DFT results

Task: estimate the optB88-vdW//r2SCAN+rVV10 result for the reaction [C2H3O2]* + HfCp2Cl2 → Cl* + [C2H3O2]Hf(C5H5)2Cl* (HfCp2Cl2 = dichlorobis(cyclopentadienyl)hafnium) at a full inhibitor layer of acetic acid (bound by AcOH + OH* → C2H3O2* + H2O; 6.7 per nm²) on amorphous HfO<sub>2</sub> with 6.7 OH/nm² (1.19 nm² cell) (remark: not checked against measurements; in the adsorbed product the ligand only bridges to the surface; one patch of a glass that a learned potential made).
Answer: reaction energy with the products still adsorbed, referenced to the separated reactants 0.03 eV

Q: What does ωB97M-V//ωB97X-D3(BJ) give for gaseous MoCl4(PMe3) (name: tetrachloro(trimethylphosphine)molybdenum)?
A: The cation energy change on optimisation from the neutral molecule's geometry is -0.23 eV and the anion relaxation energy (E<sub>relaxed</sub> − E<sub>neutral</sub> geometry) is -0.88 eV.

Task: estimate the HSE06 result for a regular O atom near the interface of amorphous Al2O3 on amorphous InGaZnO4 (6.6 Å into the amorphous InGaZnO4 from interface 2, total charge +1, reaction: O-H → H on another O, sought towards the channel's middle) (remark: one path at one site in one model; may include a change elsewhere in the stack; the products have a lower arrangement; not checked against measurements).
Answer: activation energy for the reverse reaction, E<sub>a</sub>,r 0.70 eV and ΔE = E<sub>final</sub> − E<sub>initial</sub> 0.67 eV

Task: estimate the transition-state theory on rev-vdW-DF2//r2SCAN+rVV10 result for the reaction O-H* + MoCl5 → O-MoCl4* + HCl at a full inhibitor layer of dichlorodimethylsilane (bound by SiMe2Cl2 + H* → SiC2H6Cl* + HCl; 3.6 per nm²), less one molecule per cell, on amorphous Al<sub>2</sub>O<sub>3</sub> with 7.2 OH/nm² (1.11 nm² cell, gas at 10 Pa) (remark: not checked against measurements; one patch of a glass that a learned potential made; the slab has a lower form; with estimated vibrations).
Answer: k<sub>B</sub> T² d ln k/dT for the reaction from the adsorbed state at 400 °C 1.15 eV, log10(k/s⁻¹) from the adsorbed state at 400 °C 3.1, lg(k<sub>rev</sub>/s⁻¹), T = 400 °C 11.1 and log10 of the reaction probability per impingement at T = 400 °C -10.3

Q: What does one-shot HSE06 on r2SCAN+rVV10 orbitals and geometries give for a free-standing (101) slab of polar orthorhombic (Pca21) Hf<sub>0.5</sub>Zr<sub>0.5</sub>O<sub>2</sub> with 8 cation layers (polar axis c, Hf and Zr in alternate planes, with 2 × (O replaced by 2 F) on each face per 37 Å² cell) (remark: not checked against measurements; it may have no barrier to the lower form; only metastable; the k-mesh can miss a band edge)?
A: The electron affinity from the bulk CBM at the positive polar surface is 2.97 eV and the E<sub>ea</sub> relative to the bulk conduction-band edge (negatively polarised face) is 4.79 eV.

Task: estimate the rev-vdW-DF2 result for the TS for inward diffusion of C at Rh(111) (1.8 C atoms/nm², between its most stable site on the surface and that up to 2.15 Å deep).
Answer: Δz of C from the topmost clean-surface atoms (positive outward) 0.44 angstrom, C–Rh NN distance 1.79 angstrom and Bader net atomic charge Q(C) -0.37 e

Q: What does DLPNO-CCSD(T)/CBS//B3LYP-D4 plus ωB97M-V/SMD solvation give for the aqueous reaction Si(OH)3(CH2NH2) + H2O → CH3(NH2) + Si(OH)4 (undissociated molecules at 1 mol/L in pure water, no explicit solvent) (remark: checked against only a few measurements)?
A: The Gibbs free energy of reaction at 25 °C is -119.5 kJ/mol.

Q: What does ωB97M-V/SMD//B3LYP-D4 give for the third intermediate in the aqueous cleavage of the Zr-O bond of Zr(OH)3-OZr(OH)3 (a cluster model of ZrO2) by two HF (3 further explicit waters, etchant at 1 mol/L, its parts already together, a path on which the metal first binds the new group; at this point: with the bond whole and a new group other than water on the metal)?
A: The WBI of the Zr–O bond to the leaving group is 0.19, the charge of the central Zr in Knizia's intrinsic atomic orbital scheme is 1.80 e and the leaving-oxygen IAO charge is -0.69 e.

Task: estimate the HSE06 result for the Li<sub>Ga</sub> defect in hexagonal gallium(III) nitride (charge +1, spin 3/2, about Cs symmetry) (remark: a lower, rearranged state exists; the ground state is unsure).
Answer: sum of Ga atomic spin populations -0.07 electrons, sum of Li atomic spin populations 0.11 electrons and sum of N atomic spin populations 2.96 electrons

Task: estimate the transition-state theory on optB88-vdW//r2SCAN+rVV10 result for the reaction N-H* + MoO2Cl2 → N-MoO2Cl* + HCl at a full inhibitor layer of CF3C2H4SH (bound by CF3C2H4SH + NH2* → C3H4SF3* + NH3; 3.4 per nm²), less one molecule per cell, on amorphous Si3N4 with 4.3 NH2 and 4.3 NH per nm² (1.16 nm² cell, gas at 10 Pa) (remark: not checked against measurements; its edge-sharing tetrahedra may be unusually reactive; one patch of a glass that a learned potential made; the reference layer relaxed to a lower form; the slab has a lower form; with estimated vibrations).
Answer: k<sub>B</sub> T² d ln k<sub>des</sub>/dT for the gaseous product at 400 °C 0.53 eV and 400 °C desorption rate constant of the gaseous product, as log10(k/s⁻¹) 12.0

Task: estimate the RPBE//rev-vdW-DF2 result for SiH on the (110) surface of molybdenum (remark: the same calculation in rev-vdW-DF2 missed its lab check).
Answer: ΔE<sub>form</sub> (ref. SiH<sub>4</sub>(g) and H<sub>2</sub>(g)) -1.20 eV

Task: estimate the harmonic transition-state theory on rev-vdW-DF2 result for CF<sub>2</sub>CCHCCF* → CCCHCCF<sub>2</sub>* + F* on the Al-terminated θ-CuAl<sub>2</sub>(001) surface (remark: this method missed its lab check on barriers; the saddle has no imaginary mode on a rigid slab; the saddle is mainly another motion than the bond's breaking).
Answer: log10 of the forward rate constant in s⁻¹ at 200 °C 11.7, log10 of the forward rate constant in s⁻¹ at 300 °C 11.8, log10 of the forward rate constant in s⁻¹ at 400 °C 11.9, 300 °C reverse rate constant per site at unit coverages, log10(k/s⁻¹) -5.7 and log10 of the reactive sticking probability at 300 °C 0.0

Q: What does TASK on r2SCAN+rVV10 geometries give for 2H-MoSe2 (P63/mmc) with Nb on 2% of the Mo sites (3.2×10²⁰ cm⁻³) (bulk layered crystal, periodic array of neutral dopants, at the undoped r2SCAN+rVV10 lattice, no spin-orbit coupling) (remark: not checked against measurements)?
A: The Fermi level position below the valence band maximum of the undoped host at the same hole concentration with a jellium background is 0.190 eV.

Task: estimate the harmonic transition-state theory on optB88-vdW//rev-vdW-DF2 result for the surface reaction Al(CH<sub>3</sub>CH(CH<sub>2</sub>)CH<sub>3</sub>)2F(ads) → Al(CH<sub>3</sub>CH(CH<sub>2</sub>)CH<sub>3</sub>)F(ads) + CH<sub>3</sub>CH(CH<sub>2</sub>)CH<sub>3</sub>(ads) on NiAl(110) with mixed Al/Ni termination (remark: the same calculation in rev-vdW-DF2 missed its lab check on barriers).
Answer: log10 of the forward rate constant in s⁻¹ at 200 °C 8.1, log10 of the forward rate constant in s⁻¹ at 300 °C 8.8, log10 of the forward rate constant in s⁻¹ at 400 °C 9.4, 300 °C reverse rate constant per site at unit coverages, log10(k/s⁻¹) 11.3 and log10 of the reactive sticking probability at 300 °C 0.0

Task: estimate the PBE0-D3(BJ) result for the gas-phase reaction Al(CH2CHCH2)(CH3)2 → AlH(CH3)2 + CH2CCH2 (remark: the same calculation in ωB97M-V missed its lab check on main-group barriers; the saddle lies below the separated products; a bond opens before this saddle, over an unknown barrier).
Answer: one-step enthalpy of activation, 298 K 181.7 kJ/mol and entropy of activation at 298 K and 1 bar for a single step -8 J/(mol K)

Task: estimate the PBE0-D3(BJ)/SMD//B3LYP-D4 result for the aqueous cleavage of the Sn-O bond of Sn(OH)3-OIn(OH)2(H2O) (a cluster model of an oxide of In, Ga, Zn or Sn, such as IGZO or ITO) by H3PO4 (3 further explicit waters, etchant at 1 mol/L, an alternative to the lowest path found, a path on which the metal first binds the new group) (remark: this method missed its lab check; the metal has fewer neighbors than in many solids, so may react far more easily than its film; the metal may hold too few waters; ωB97M-V's barriers on metals are below measured ones; forms with a further bridge, which can be much lower, were left out).
Answer: maximum Gibbs energy rise from the reactants or any minimum to a later transition state at 25 °C 67.9 kJ/mol

Task: estimate the r2SCAN result for the Σ33(441)[1-10] symmetric tilt GB in fcc Cu (remark: a lower structure may exist; may depend on the cell's size).
Answer: largest interstitial site radius, taken to the nearest atomic centre rather than the atom's surface 2.03 angstrom

Task: estimate the ωB97M-V//ωB97X-D3(BJ) result for the gas-phase dissociation VCl3(NMe2)⁺ → VCl3 + NMe2⁺ (remark: not checked against measurements; the double hybrid and the other functionals disagree; a ground state's spin is unsure; the ion is taken intact, though it has a lower isomer).
Answer: E<sub>diss</sub> at 0 K 2.77 eV

Task: estimate the LAK on r2SCAN geometries result for an O atom (bonded to 2 In and 2 Zn; 3.33 Å from the defect) at an O vacancy (charge 0; the missing O was bonded to 2 In and 1 Zn; nearest metals In at 1.7 Å, Zn at 1.7 Å, In at 1.8 Å, Zn at 3.4 Å and Zn at 3.5 Å) in amorphous In-Zn oxide (In:Zn = 1:1) (remark: such values missed their lab check; a learned potential made the glass; the sign means little, as η is near 1).
Answer: ¹⁷O quadrupole coupling C_Q (eQV_zz/h) -2.59 MHz

Task: estimate the transition-state theory on HSE06-D3(BJ)//r2SCAN+rVV10 result for the etch step (*Si)2SiF2 + HF(g) + H2O(g) → (*Si)SiF3 + *SiH + H2O(g) (HF breaking the Si-Si back bond, with H2O as the proton's relay; once the site has reacted with 1 HF) on (2×1)-reconstructed Si<sub>0.5</sub>Ge<sub>0.5</sub>(100) surface with each dimer atom terminated by one hydrogen atom (at the Si that starts bonded to F at 1.60, F at 1.61, Si at 2.34 and Si at 2.35 Å, whose 2.35 Å bond breaks, 1.22 nm² cell) (remark: r2SCAN+rVV10 missed its lab check on barriers; one random arrangement of the alloy).
Answer: log10 of the rate constant in s⁻¹ for passage from the adsorbed state through the TS at 25 °C -11.3, log10 of the rate constant in s⁻¹ for passage from the adsorbed state through the TS at 250 °C -1.8 and log10 of the rate constant in s⁻¹ for passage from the adsorbed state through the TS at 600 °C 3.2

Q: What does ωB97M-V/C-PCM//B3LYP-D4 give for the aqueous oxidation of the Si-Si bond of SiH(OSiH3)2-SiH3 (a cluster model of silicon's native oxide) by HO2⁻ (3 further explicit waters, etchant at 1 mol/L, multistep oxidation) (remark: this method missed its lab check)?
A: The maximum Gibbs energy rise from the reactants or any minimum to a later transition state at 25 °C is 37.7 kJ/mol and the log10 of the pseudo-first-order Eyring rate constant per bond in s⁻¹ at 25 °C and 1 mol/L etchant is 6.2.

Q: What does r2SCAN give for N_O in a-In<sub>2</sub>O<sub>3</sub> (at an O site originally bonded to In at 2.10 Å, In at 2.18 Å, In at 2.21 Å, In at 2.22 Å, Fermi level at the conduction band minimum, against ½N2 and ½O2) (remark: a learned potential made the glass; not checked against measurements, and a related check on crystals missed; a single hole may be bound too weakly; one site in one model)?
A: The energy required to form the defect in charge state 0 is 4.63 eV.

Q: What does optB88-vdW//rev-vdW-DF2 give for CH<sub>3</sub>C* dissociation to CH<sub>2</sub>C* + H* at the (111) surface of platinum (remark: the same calculation in rev-vdW-DF2 missed its lab check)?
A: The forward barrier E<sub>a</sub>,fwd, referenced to the adsorbed reactant is 1.22 eV.

Q: What does r2SCAN give for the Al<sub>Si</sub> defect in zircon (ZrSiO<sub>4</sub>) (in its lowest form at each charge) (remark: not checked against measurements)?
A: The minimum principal component of the elastic dipole tensor, charge state -1, Fermi level at the valence band maximum (positive for expansion) is 5.5 eV, the elastic dipole P<sub>mid</sub> (intermediate eigenvalue, positive for outward expansion of the crystal), charge -1, E<sub>F</sub> = VBM is 5.5 eV and the largest eigenvalue of the defect force-dipole tensor at charge -1, with the Fermi level at the valence band edge (positive when the defect expands the lattice) is 12.8 eV.

Q: What does optB88-vdW//rev-vdW-DF2 give for dissociation of adsorbed SiCl<sub>3</sub>CH<sub>3</sub> into SiCl<sub>2</sub>CH<sub>3</sub>* and Cl* on Si-terminated CoSi<sub>2</sub>(111) (remark: the same calculation in rev-vdW-DF2 missed its lab check)?
A: The forward barrier E<sub>a</sub>,fwd, referenced to the adsorbed reactant is 1.10 eV and the E<sub>TS</sub> relative to the gas-phase reactant is 0.58 eV.

Q: What does r2SCAN give for a Zn atom (bonded to 4 O; 2.63 Å from the defect) at interstitial H (charge +1; as a hydroxyl; nearest metals Zn at 2.3 Å, Zn at 2.4 Å, Zn at 2.4 Å, Zn at 2.6 Å and Zn at 2.6 Å) in amorphous In-Zn mixed oxide with a molar In-to-Zn ratio of 1:3 (remark: not checked against measurements; a learned potential made the glass; without the cell's charged background, about 0.2 eV higher per unit of positive charge; with the core hole its sign may differ)?
A: The initial-state Zn 1s core-level binding energy shift relative to the Zn average in the defect-free film is -0.10 eV and the initial-state zinc 1s core-electron binding energy minus that of the same atom without the defect is 0.05 eV.

Q: What does r2SCAN with half a core hole give for an O atom (neighbours Ga at 1.91 Å (which has 4 O), In at 2.18 Å (5 O), In at 2.29 Å (6 O), In at 2.36 Å (6 O); 3.76 Å from the defect) at an O vacancy (charge +2; the missing O was bonded to 2 In and 2 Ga; nearest metals In at 2.2 Å, Ga at 2.4 Å, In at 2.5 Å, Ga at 2.6 Å and Ga at 3.4 Å) in amorphous In-Ga mixed oxide with a molar In-to-Ga ratio of 3:1 (1 eV broadening, energy scale calibrated to ZnO's measured peak) (remark: such values missed their lab check; a learned potential made the glass; includes a lasting rearrangement of the glass)?
A: The onset energy of the oxygen K-edge NEXAFS spectrum at the 0.25 Mb level is 531.99 eV, the absorption-weighted mean photon energy ⟨E⟩ at the O K edge from 528 to 548 eV is 538.29 eV, the photon energy of the 1st of 3 absorption maxima at the oxygen K edge is 534.8 eV, the O K-edge NEXAFS peak energy (2nd peak out of 3) is 536.9 eV and the energy of the 3rd of 3 peaks in the O K-edge XAS spectrum is 540.3 eV.

Task: estimate the PBEsol result for the band of the Hf-O stretch of OH bonded to Hf (mixed with the Hf-O stretch of O bonded to two Hf; skeletal bend at Hf bonded to five O; one mode per cell) at the reacting site after the step Hf-O-H* + HfCl4 → Hf-O-HfCl3* + HCl (earlier: HfCl4 binds at O-H and loses Cl as HCl, then H2O replaces the grafted group's Cl with OH, releasing HCl (three times)) on (101)-oriented alpha-cristobalite SiO<sub>2</sub> with 4.9 Q3 Si-OH surface sites per nm² (1.6 nm² cell) (remark: such values missed their lab check in r2SCAN+rVV10; the product may have lower forms).
Answer: harmonic frequency ω 635 cm-1

Q: What does B2GP-PLYP-D3(BJ)//ωB97X-D3(BJ) give for the AlFCl + H channel of gas-phase AlHFCl dissociation (remark: not checked against measurements)?
A: The dissociation energy at 0 K is 3.52 eV.

Q: What does one-shot HSE06 on r2SCAN+rVV10 orbitals and geometries give for an isolated slab with 4 metal-atom layers built from bulk Fm-3m ZrO<sub>2</sub> in the (100) orientation (bare) (remark: not checked against measurements)?
A: The ΔE<sub>bulk</sub> of the parent phase relative to the m-phase (P21/c) is 174.4 meV per cation.

Task: estimate the HSE06 (partly with r2SCAN force constants) + T-matrix and Boltzmann transport result for the Mg<sub>i</sub> defect in cubic diamond (carbon) (charge +2, no free-carrier scattering, 1e20 defects/cm³) (remark: the same calculation in r2SCAN missed its lab check on dopants that give free carriers; from a small supercell, whose images affect the defect strongly).
Answer: κ<sub>lat</sub> at 300 K with defect-induced IFC changes alone (defect mass set to zero) 812 W/m·K

Q: What does r2SCAN-D4//ωB97X-D3(BJ) give for gaseous MoO(Me-amd) (name: (N,N'-dimethylacetamidinato)oxomolybdenum) (remark: the doublet is spin-contaminated, so the true gap may differ much)?
A: The electronic spin-state splitting E<sub>doublet</sub> − E<sub>quartet</sub> is 0.40 eV.